Calculated properties

- Cs4Ni3PtO8 in Amm2, orthorhombic: r²SCAN (remark: the magnetic order is undecided) magnetic moment per atom 0.0 μB per atom
- NaOH·3H2O in Cmc21, orthorhombic: r2SCAN+rVV10 magnetic moment per atom 0.0 μB per atom
- Sb4As2Te3 in P-3m1, trigonal: r2SCAN+rVV10 magnetic moment per atom 0.0 μB per atom
- CsAlSiS4 in I-4, tetragonal: r2SCAN+rVV10 magnetic moment per atom 0.0 μB per atom
- TiNbTc in Pnma: r²SCAN magnetic moment per atom 0.0 μB per atom
- Cs3Al4Rh2F21 in Cmcm, orthorhombic: r2SCAN+rVV10 magnetic moment per atom 0.0 μB per atom
- NaNiAsO4 in R-3, rhombohedral: r2SCAN+U magnetic moment per atom 0.0 μB per atom
- CsTeF7 in Cmcm, orthorhombic: PBE magnetic moment per atom 0.0 μB per atom
- NaCuCr2S4 in Ima2, orthorhombic: r²SCAN magnetic moment per atom 0.8 μB per atom
- PbF2 in Fddd, orthorhombic: PBE magnetic moment per atom 0.0 μB per atom
- Be4B in P4/nmm, tetragonal: r²SCAN magnetic moment per atom 0.0 μB per atom
- CaCu6O8 in Pm-3: r²SCAN (remark: the magnetic order is undecided) magnetic moment per atom 0.0 μB per atom
- Lu3Pt4 in R-3, rhombohedral: PBE magnetic moment per atom 0.0 μB per atom
- LuOCl in Pmmn, orthorhombic: HSE06+D3 magnetic moment per atom 0.0 μB per atom
- TlBOF2 in Pnma, orthorhombic: PBE magnetic moment per atom 0.0 μB per atom
- MnFeTi2O6 in P1, triclinic: r2SCAN+U magnetic moment per atom 0.0 μB per atom